First-principles data

At the transition-state theory on optB88-vdW//r2SCAN+rVV10 level, the reaction [C7H5O2]* + Ru(tmm)(CO)3 → [C7H5O2]Ru(tmm)(CO)2* + CO (Ru(tmm)(CO)3 = tricarbonyl(trimethylenemethane)ruthenium) at a full inhibitor layer of benzoic acid (bound by PhCOOH → C7H5O2* + ½ H2; 1.9 per nm²) on clean Ru(0001) surface (1.57 nm² periodic slab, gas held at 10 Pa) (remark: not checked against measurements; an unconfirmed saddle; with estimated vibrations) shows a log10 of the net rate per site in s⁻¹ at 150 °C, for this reaction in the absence of competing ones of -13.3, a log10 of the net rate per site in s⁻¹ at 250 °C, for this reaction in the absence of competing ones of -11.0 and a log10 of the net rate per site in s⁻¹ at 350 °C, for this reaction in the absence of competing ones of -9.4. At the rev-vdW-DF2//r2SCAN+rVV10 level, the reaction O-[C3H9Si]* + Y(MeCp)3 → O-Y(MeCp)2* + [C3H9Si]MeCp (Y(MeCp)3 = tris(methylcyclopentadienyl)yttrium) at a full inhibitor layer of (dimethylamino)trimethylsilane (bound by SiMe3(NMe2) + H* → SiC3H9* + C2H7N; 2.8 per nm²) on amorphous SiO2 with 4.1 OH/nm² (slab cell with a surface area of 1.45 nm²) (remark: not checked against measurements; one patch of a glass that a learned potential made; the slab has a lower form) shows a reaction energy including product desorption, relative to the separated reactants of 0.72 eV. According to r2SCAN+rVV10, the reaction Mo(NtBu)2(NMe2)2 → Mo(NtBu)2(NMe2)* + NMe2* (Mo(NtBu)2(NMe2)2 = bis(tert-butylimido)bis(dimethylamido)molybdenum) at a full inhibitor layer of butanethiol (bound by BuSH → C4H9S* + ½ H2; 6.1 per nm²), less one molecule per cell, on clean W(110) surface (slab cell with a surface area of 1.48 nm²) (remark: not checked against measurements; a surface atom is drawn up, over an unknown barrier; from a constrained structure, not a true saddle; the reference layer relaxed to a lower form) has a transition-state energy referenced to the reactants at infinite separation of 5.76 eV, an activation energy E_a referenced to the adsorbed state of 6.52 eV and an E_TS(inhibited) − E_TS(uninhibited), each at its best site of 11.20 eV. According to transition-state theory on HSE06-D3(BJ)//r2SCAN+rVV10, the reaction MoO2Cl2 → MoO2Cl* + Cl* at a full inhibitor layer of acetylacetone (enol) (bound by Hacac + OH* → C5H7O2* + H2O; 3.3 per nm²), less one molecule per cell, on amorphous HfO2 with 6.7 OH per nm² (1.19 nm² cell, gas at 10 Pa) (remark: not checked against measurements; from a constrained structure, not a true saddle; one patch of a glass that a learned potential made; the inhibitors move aside, over an unknown barrier; the top may be a constrained point on the way into the layer; the top of the way in, as none of the reaction's own was located; with estimated vibrations) has a log10 of the surface reaction rate constant relative to the adsorbed state, k in s⁻¹, T = 400 °C of 5.0. According to transition-state theory on rev-vdW-DF2//r2SCAN+rVV10, bis(ethylcyclopentadienyl)ruthenium adsorbed on a full inhibitor layer of 1,3-diisopropylimidazol-2-ylidene (bound by IiPr → IiPr*; 1.3 per nm²), less one molecule per cell, on clean Cu(111) surface (slab cell with a surface area of 1.48 nm²) (remark: not checked against measurements; with estimated vibrations) has an Arrhenius activation energy E_a,des for desorption of the intact molecule, T = 250 °C of 0.92 eV, a base-10 logarithm of the rate constant for desorption of the intact molecule in s⁻¹ at 150 °C of 7.3, a base-10 logarithm of the rate constant for desorption of the intact molecule in s⁻¹ at 250 °C of 9.4 and a base-10 logarithm of the rate constant for desorption of the intact molecule in s⁻¹ at 350 °C of 10.8. At the transition-state theory on optB88-vdW//r2SCAN+rVV10 level, the reaction [C6H6N]* + Si2Cl6 → Cl* + [C6H6N]Si(SiCl3)Cl2 at a full inhibitor layer of aniline (bound by aniline → C6H6N* + ½ H2; 4.5 per nm²) on pristine (100) surface of TiN (1.78 nm² periodic slab, gas held at 10 Pa) (remark: not checked against measurements; its electronic state is in doubt; other bonds change too; with estimated vibrations) shows a log10 k in s⁻¹ for the product desorption step at 400 °C of 10.8. According to transition-state theory on rev-vdW-DF2//r2SCAN+rVV10, MoCl5 adsorbed on a full inhibitor layer of (dimethylamino)trimethylsilane (bound by SiMe3(NMe2) → SiC5H14N* + ½ H2; 1.9 per nm²) on bare TaN(100) (cubic, distorted) (slab cell with a surface area of 1.54 nm²) (remark: not checked against measurements; its electronic state is in doubt; the ideal slab's distortion is peculiar to this cell; with estimated vibrations) has an Arrhenius activation energy E_a,des for desorption of the intact molecule, T = 400 °C of 5.72 eV, a base-10 logarithm of the rate constant for desorption of the intact molecule in s⁻¹ at 250 °C of -35.5, a base-10 logarithm of the rate constant for desorption of the intact molecule in s⁻¹ at 400 °C of -23.2 and a base-10 logarithm of the rate constant for desorption of the intact molecule in s⁻¹ at 550 °C of -15.4.